DFT results

Crystal & Symmetry & System & Theory & Result \\
\hline
Ti$_2$Ag & I4/mmm, tetragonal & - & GGA-PBEsol & density of states within about 0.2 eV of the Fermi energy 0.721 states/eV per atom; ⟨v$_F$⟩ 3.260 10⁵ m/s \\
Ni2AlFe & P4/mmm & - & revPBE & density of states within about 0.2 eV of the Fermi energy 0.800 states/eV per atom; ⟨v$_F$⟩ 3.154 10⁵ m/s; spin polarization P close to the Fermi level -51.58 %; maximum atom-resolved spin moment 2.764 Bohr magnetons \\
GeZnSe2 & P4mm & at 6 GPa & r2SCAN+rVV10 & density of states within about 0.2 eV of the Fermi energy 0.296 states/eV per atom; ⟨v$_F$⟩ 4.856 10⁵ m/s \\
Co$_2$Ag$_3$Cu & P2/m, monoclinic & shear strain of +2.25% between the [100] and [010] directions & GGA-PBEsol & density of states within about 0.2 eV of the Fermi energy 0.919 states/eV per atom; spin polarization P close to the Fermi level -67.37 %; maximum atom-resolved spin moment 1.721 Bohr magnetons; strain energy 1.226 meV/atom; shearing stress (τ) 1.232 GPa \\